Computed values

[optB88-vdW//rev-vdW-DF2] the reaction Ir(CH2CHCH2)3* + O* → Ir(CH2CHCH2)2(CH2CCH2)* + OH* on Ir(111) precovered with 5.0 O per nm², 1.61 nm² cell (remark: the same calculation in rev-vdW-DF2 missed its lab check on clean surfaces' barriers): Ea relative to separately adsorbed reactants = 0.89 eV
[r2SCAN+rVV10//rev-vdW-DF2] surface step SiH4* + F* → SiH3* + HF* on the Si-terminated (112) surface of tetragonal MoSi2 with 9.7 pre-adsorbed F per nm², surface cell area 1.24 nm² (remark: the same calculation in rev-vdW-DF2 missed its lab check on clean surfaces' barriers; the surface itself rearranges; the layer rearranges into a higher form than its reference, and a lower one may exist; may include a further rebuilding of the surface): Ea relative to separately adsorbed reactants = 2.42 eV, reverse barrier height, Eb,rev, from products at infinite separation on the surface = 1.77 eV, transition-state energy relative to that on the clean surface, both referenced to the gas phase = 1.29 eV
[rev-vdW-DF2] Al(CH3)2* + CuCl* → Al(CH3)2Cl* + Cu* step on the (101) facet of θ-phase CuAl2 with Al/Cu termination (remark: this method missed its lab check; the saddle is only one stage's, and another may be higher; DFT didn't follow the whole path; the top lies below the separated reactants or products): Ea relative to separately adsorbed reactants = -0.06 eV
[rev-vdW-DF2] reaction Rh(acac)(cod)* + O* → Rh(cyclo[CH2CH2CHCHCH2CHCHCH])(acac)* + OH* on Rh(211) precovered with 7.9 O per nm², 1.78 nm² cell, acac: acetylacetonate, cod: 1,5-cyclooctadiene (remark: this method missed its lab check on clean surfaces' barriers; the surface itself rearranges; the layer rearranges into a higher form than its reference, and a lower one may exist): Ea relative to separately adsorbed reactants = 1.78 eV
[optB88-vdW//rev-vdW-DF2] the reaction Ru(EtCp)(dmpd)* + O* → Ru(CH3C(CH2)CHC(CH2)CH2)(EtCp)* + OH* on Ru(10-15), dmpd: 2,4-dimethylpentadienyl (remark: the same calculation in rev-vdW-DF2 missed its lab check; the barrier may be far too high, as the path may not begin at the reactant's lowest pose): Ea relative to separately adsorbed reactants = 2.04 eV
[r2SCAN+rVV10//rev-vdW-DF2] reaction TiCl4* + SiI3* → TiCl3* + SiClI3* on Si/Ti-terminated C54-TiSi2(131) (axes a < b < c) (remark: the same calculation in rev-vdW-DF2 missed its lab check; the saddle has no imaginary mode on a rigid slab; close to its periodic image, so may depend on the cell's size; a much lower path may exist; a reactant or product has no intact minimum; further bonds break past the saddle): Ea relative to separately adsorbed reactants = 1.70 eV
[r2SCAN+rVV10//rev-vdW-DF2] H2O_ads + I_ads → HI_ads + OH_ads on the ScSi(010) surface (axes c < a < b) terminated by both Sc and Si (remark: the same calculation in rev-vdW-DF2 missed its lab check): Ea relative to separately adsorbed reactants = 1.24 eV
[optB88-vdW//rev-vdW-DF2] TiBr4* + H* → TiBr3* + HBr* step on Al-terminated Al3Ti(110) bearing a H precoverage of 17.1 atoms per nm², surface cell area 1.4 nm² (remark: the same calculation in rev-vdW-DF2 missed its lab check on clean surfaces' barriers; the barrier may be too high, as the path starts above the reactants' lowest state; the layer rearranges into a higher form than its reference, and a lower one may exist; the search may have missed a lower arrangement of the layer): Ea relative to separately adsorbed reactants = 2.44 eV
[rev-vdW-DF2] the reaction MoF6* + Al* → MoF5* + AlF* on Mo(321) precovered with 5.4 Al per nm², 1.11 nm² cell (remark: this method missed its lab check on clean surfaces' barriers; a lower minimum lies just before the saddle; further bonds break past the saddle): Ea relative to separately adsorbed reactants = 0.23 eV
[RPBE//rev-vdW-DF2] the reaction ScBr3* + H* → ScBr2* + HBr* on Al/Sc-terminated Al3Sc(111) precovered with 10.3 H per nm², 1.16 nm² cell (remark: the layer rearranges into a higher form than its reference, and a lower one may exist; the path's real top is probably higher; only an estimate, as no saddle converged): Ea relative to separately adsorbed reactants = 2.10 eV
[RPBE//rev-vdW-DF2] reaction SiH4* + Cl* → SiH3* + HCl* on Ni-terminated δ-Ni2Si(100) (axes b < a < c) precovered with 5.7 Cl per nm², surface cell area 1.05 nm² (remark: the barrier may be too high, as the path starts above the reactants' lowest state): Ea relative to separately adsorbed reactants = 1.57 eV, transition-state energy relative to that on the clean surface, both referenced to the gas phase = 1.50 eV
[optB88-vdW//rev-vdW-DF2] reaction Cu(hfac)(vtms)* + O* → Cu(vtms)* + CF3C(O)2CHC(CF3)O* on Cu(111), hfac: hexafluoroacetylacetonate, vtms: vinyltrimethylsilane, SiC5H12 (remark: the same calculation in rev-vdW-DF2 missed its lab check; only an estimate, as no saddle converged): Ea relative to separately adsorbed reactants = 0.79 eV
[rev-vdW-DF2] reaction Pt(CH3)2(cod)* + O* → Pt(CH2)(CH3)(cod)* + OH* on Pt(111), cod: 1,5-cyclooctadiene (remark: this method missed its lab check; a lower path, on which other bonds change too, may exist; a much lower path may exist): Ea relative to separately adsorbed reactants = 1.57 eV
[RPBE//rev-vdW-DF2] the reaction NiCp(NO)* + H* → Ni(NO)* + CpH* on Al-terminated NiAl(100) (remark: an adsorbate's ring lies on the surface, and has nearly left its metal; only an estimate, as no saddle converged): Ea relative to separately adsorbed reactants = 1.75 eV
[rev-vdW-DF2] the reaction SiH4* + Br* → SiH3* + HBr* on Si-terminated NbSi2(10-12) precovered with 6.5 Br per nm², 1.53 nm² cell (remark: this method missed its lab check on clean surfaces' barriers; the surface itself rearranges; the barrier may be too high, as the path starts above the reactants' lowest state; the layer rearranges into a higher form than its reference, and a lower one may exist): Ea relative to separately adsorbed reactants = 2.07 eV, reverse barrier height, Eb,rev, from products at infinite separation on the surface = 1.65 eV
[RPBE//rev-vdW-DF2] NH3* + F* -> NH2* + HF* on Co/Si-terminated CoSi2 (110): Ea relative to separately adsorbed reactants = 1.45 eV
[optB88-vdW//rev-vdW-DF2] the reaction Ni(tmeda)Cl2* + Al(CH3)2Cl* → Ni(tmeda)Cl* + Al(CH3)2Cl2* on Al-terminated Ni2Al3(10-11), tmeda: tetramethylethylenediamine (remark: the same calculation in rev-vdW-DF2 missed its lab check; only an estimate, as no saddle converged; further bonds break past the saddle): Ea relative to separately adsorbed reactants = 0.36 eV
[rev-vdW-DF2] TaI5* + H* → TaI4* + HI* step on Si-terminated TaSi2(10-12) bearing a H precoverage of 13.8 atoms per nm², surface cell area 1.53 nm² (remark: this method missed its lab check on clean surfaces' barriers; the surface itself rearranges; the layer rearranges into a higher form than its reference, and a lower one may exist; only an estimate, as no saddle converged): Ea relative to separately adsorbed reactants = 1.88 eV
[optB88-vdW//rev-vdW-DF2] the reaction ZrCpCl3* + AlCl3* → ZrCpCl2* + AlCl4* on Al-terminated D023-ZrAl3(110) (remark: the same calculation in rev-vdW-DF2 missed its lab check; further bonds break past the saddle): Ea relative to separately adsorbed reactants = 0.52 eV
[RPBE//rev-vdW-DF2] reaction Co(iPr-amd)2* + O* → Co(CH3CH(CH2)NC(CH3)NCH(CH3)CH3)(iPr-amd)* + OH* on Co(0001), iPr-amd: N,N'-diisopropylacetamidinate: Ea relative to separately adsorbed reactants = 1.31 eV
[optB88-vdW//rev-vdW-DF2] reaction Ni(tmeda)Cl2* + H* → Ni(tmeda)Cl* + HCl* on Ni/Si-terminated NiSi(111) precovered with 2.6 H per nm², 1.54 nm² cell, tmeda: tetramethylethylenediamine (remark: the same calculation in rev-vdW-DF2 missed its lab check on clean surfaces' barriers; an adsorbed state may be short-lived; the layer rearranges into a higher form than its reference, and a lower one may exist): Ea relative to separately adsorbed reactants = 1.30 eV
[RPBE//rev-vdW-DF2] reaction Si2H6* + F* → SiH3SiH2* + HF* on Si-terminated MnP-type RhSi(011) (axes b < a < c) precovered with 10.1 F per nm², surface cell area 1.58 nm² (remark: the surface itself rearranges; an adsorbed state may be short-lived; the layer has a lower arrangement that the search missed; the barrier may be too high, as the path starts above the reactants' lowest state; the layer rearranges into a lower form than its reference; may include a further rebuilding of the surface; a lower path, on which other bonds change too, may exist): Ea relative to separately adsorbed reactants = 3.00 eV
[rev-vdW-DF2] the reaction CoH(PF3)4* + H* → Co(PF3)4* + H2* on Co/Si-terminated CoSi(100) precovered with 10.2 H per nm², 1.56 nm² cell (remark: this method missed its lab check on clean surfaces' barriers): Ea relative to separately adsorbed reactants = 0.53 eV
[RPBE//rev-vdW-DF2] Langmuir–Hinshelwood reaction of Ta(NH)Br3* with H* yielding Ta(NH)Br2* and HBr* on N-terminated epsilon-TaN(10-11) (remark: the path's real top is probably higher; only an estimate, as no saddle converged): Ea relative to separately adsorbed reactants = 1.37 eV
[r2SCAN+rVV10//rev-vdW-DF2] surface reaction WCl6(ads) + AlH3(ads) → WCl5(ads) + AlH3Cl(ads) on W(110) (remark: the same calculation in rev-vdW-DF2 missed its lab check; close to its periodic image, so may depend on the cell's size; the path may rise further; only an estimate, as no saddle converged; further bonds break past the saddle): Ea relative to separately adsorbed reactants = 0.47 eV
[r2SCAN+rVV10//rev-vdW-DF2] HfI2* + H* -> HfI* + HI* on Hf/N-terminated HfN (100) (remark: the same calculation in rev-vdW-DF2 missed its lab check; freeing the products takes more than this barrier; a reactant or product has no intact minimum): Ea relative to separately adsorbed reactants = 3.29 eV